## MnZn2Ge (space group P4/mmm, no. 123)
r2SCAN with spin–orbit coupling results
magnetic anisotropy constant K: 0.18 MJ/m³
magnetic anisotropy energy (MAE): 0.067 meV per magnetic atom

## Sr5Co3F19 (space group Cc, no. 9)
r2SCAN+U results
minimum Co–F interatomic distance: 1.82 Å
minimum Sr–F interatomic distance: 2.36 Å

## Cu4NiS4 (space group I-42m, no. 121)
r²SCAN results
θ_CW: -41 K

## BaMg3Au2 (space group P6/mmm, no. 191)
r²SCAN results
V_zz at the Au nucleus: 18.1 ×10²¹ V/m²
asymmetry parameter of the electric field gradient at Au: 0.03
Au quadrupolar coupling constant C_Q (absolute value): 240 MHz
highest-frequency Au NQR line: 120 MHz

## Na2TlMnO4 (space group P2/m, no. 10)
r2SCAN with spin–orbit coupling results
magnetic anisotropy constant K: 0.024 MJ/m³
magnetic anisotropy energy (MAE): 0.014 meV per magnetic atom

## Nb2OF8 (space group P2/c), F vacancy, site 4g at 0.46 0.1 0.08
r2SCAN+rVV10 with HSE06 band edges results
transition level ε(0/1+) measured down from the CBM: 1.44 eV

## Ta2O3(TeO3)2 (space group P21/c, no. 14), vanadium incorporated on the Ta sublattice, 4e site at (0.37, 0.0, 0.6), most favorable growth conditions for the defect
r2SCAN with HSE06 band edges results
ΔE_f(q = +1) with the Fermi energy at the VBM: -0.31 eV
ΔE_f(q = 0) with the Fermi energy at the VBM: 0.67 eV

## KAuTe (space group Pmma)
r2SCAN+rVV10 results
Au quadrupolar coupling constant C_Q (absolute value): 533 MHz
highest-frequency Au NQR line: 280 MHz